Calculated properties

[r2SCAN meta-GGA] orthorhombic Ta3AlC [Cmcm, no. 63], interstitial silicon: change in total magnetic moment of the cell on adding one Si atom = 0.00 μB
[r2SCAN meta-GGA] LiV3O8 [P21/m]: density ρ = 3.20 g cm⁻³, formation energy ΔEcp relative to the most competing phases = 17 meV/atom, cohesive energy Ec = 5.68 eV per atom